Computed values

Within PBE, an alpha-Ti(11-20) slab (8.8 Å film) is found to have a mean distance to the nearest neighbour of 2.761 Å, a distance between the film's outermost nuclei of 7.114 Å and a shortest distance between two atoms of 2.732 Å.
Within PBEsol, a WZ InP(10-10) slab (10.8 Å film) is found to have a mean distance to the nearest neighbour of 2.504 Å, a distance between the film's outermost nuclei of 8.929 Å and a shortest distance between two atoms of 2.444 Å.